{"formula": "β-Si3N4(0001) surface terminated with 6.0 NH2 and 6.0 NH per nm²", "case": "band of the symmetric C-H stretch of CH3 bonded to C (one mode per cell) at the reacting site after the step N-Hf(NH2)(NEtMe)2* + NH3 → N-Hf(NH2)2(NEtMe)* + HNEtMe (earlier: Hf(NEtMe)4 binds at N-H and loses NEtMe as HNEtMe, then NH3 replaces the grafted group's NEtMe with NH2, releasing HNEtMe), 1.5 nm² surface cell", "xc": "rev-vdW-DF2", "remark": "the product may have lower forms", "mean length of the stretching bonds [Å]": 1.102}
{"formula": "a-GaZnO (Ga:Zn = 1:2)", "case": "O atom (bonded to 4 Zn; 3.18 Å from the defect) at interstitial H (charge -1; as H on metal; nearest metals Ga at 1.7 Å, Zn at 1.7 Å, Ga at 2.6 Å, Zn at 2.9 Å and Zn at 3.3 Å)", "xc": "HSE06 on r2SCAN geometries", "remark": "such values missed their lab check; a learned potential made the glass; usually not the lowest form at this charge", "quadrupole coupling C_Q of ¹⁷O [MHz]": -1.40}
{"formula": "HF adspecies on the Al termination of Ni2Al3(10-11)", "xc": "RPBE//rev-vdW-DF2", "remark": "the same calculation in rev-vdW-DF2 missed its lab check on binding energies", "harmonic free energy of adsorption at 10 Pa (200 °C) [eV]": 0.83, "harmonic free energy of adsorption at 10 Pa (300 °C) [eV]": 1.03, "harmonic free energy of adsorption at 10 Pa (400 °C) [eV]": 1.23}
{"formula": "Ta_Ti-doped cubic SrTiO3 (Pm-3m) at 6.25% Ti-site occupancy (1.0×10^21 cm^-3)", "case": "periodic dopants in the neutral charge state, lattice vectors of the r2SCAN-relaxed undoped host, spin-orbit effects omitted", "xc": "DFT-r2SCAN", "remark": "not checked against measurements; forms that distort the whole host were lower", "band velocity relative to the undoped band's (corrected for the array's band folding, at the Fermi surface)": 1.01, "spectral weight kept by the unfolded band (at the Fermi surface) [%]": 99, "share of the band on Ta (at the Fermi surface) [%]": 2.7, "share of the band on the replaced atom before doping (at the Fermi surface) [%]": 6.1}